Task: estimate the GGA-PBE result for zinc blende gallium arsenide (biaxially strained by -2.4% in the (001) plane, cell otherwise fixed).
Answer: average distance from each atom to its closest neighbor 2.449 Å, shortest Ga–X distance (X in the first shell) 2.449 Å and maximum distance from Ga to its first-shell neighbors 2.449 Å

Task: estimate the GGA-PBE result for Ge3Si3N8 (space group P-6).
Answer: average electron effective mass 0.36 m_e

Q: What does PBE+D3(BJ) give for In2AlB3N6 (space group P-6)?
A: The hole eff. mass (directional harmonic avg.) is 2.109 m_e.

Q: What does MACE-MPA-0 (machine-learned potential) give for Zn6S2Se3Te (space group P3m1)?
A: The bulk elastic modulus is 56 GPa.

Q: What does HSE06@PBE give for AsGa2BN4 (space group Pm)?
A: The theoretical smallest direct gap is 2.586 eV.

Q: What does r²SCAN give for LiAgCr2O4 (space group P63/mmc)?
A: The net spin moment is 0.75 μ_B/atom.

Task: estimate the PET-OMAD-S (machine-learned potential) result for ZrAl2 (zirconium dialuminide) (space group P6/mmm).
Answer: atomic volume 17.7 Å3/atom

Q: What does GGA-PBE give for Lu4Ni2C5 (space group Pmm2)?
A: The formation energy from the elements is -0.42 eV per atom.

Task: estimate the GGA-PBEsol result for ordered PbZr0.5Ti0.5O3 (space group Pmm2) (-1% biaxial strain parallel to (100)).
Answer: theoretical smallest direct gap 2.232 eV

Task: estimate the GGA-PBE result for Ge2HfSiO6 (space group P4/mmm) (remark: doubtful).
Answer: hole eff. mass (directional harmonic avg.) 1.520 m_e

Task: estimate the GGA-PBE result for Mg3Zn2S5 (space group Immm) (-2% uniaxial strain along [010]).
Answer: hole eff. mass (directional harmonic avg.) 0.698 m_e, energy relative to the unstrained structure 2.806 meV atom⁻¹ and axial stress under uniaxial loading (tensile positive) -2.629 GPa

Q: What does GGA-PBE give for ordered Mg0.25Zn0.75O (space group Amm2) (uniaxial strain ∥ [010]: -3%)?
A: The atomic volume is 12.7 Å3/atom.

Task: estimate the PET-MAD-S 1.6 (machine-learned potential) result for Al3P2As (space group Pmm2) (+3.6% shear deformation between [001] and [100]).
Answer: energy relative to the unstrained structure 5.187 meV atom⁻¹ and τ 2.151 GPa

Q: What does SevenNet-0+D3(BJ) (machine-learned potential) give for ordered Cs0.5Na0.5F (space group R-3m)?
A: The formation energy from the elements is -2.64 eV per atom.

Task: estimate the LDA result for D022 TiAl3 (space group I4/mmm) (-3% biaxial strain in the (001) plane).
Answer: D(E) averaged from about 0.2 eV below to about 0.2 eV above E_F 0.370 states/eV per atom and average Fermi velocity 5.150 10⁵ m/s

Q: What does r²SCAN give for a sheet of SnO (tin monoxide) (ε = +1% along the shortest lattice translation, zero transverse strain)?
A: The average distance from each atom to its closest neighbor is 2.227 Å, the vertical distance between the top and bottom atoms is 2.342 Å, the shortest Sn–X distance (X in the first shell) is 2.227 Å and the maximum distance from Sn to its first-shell neighbors is 2.233 Å.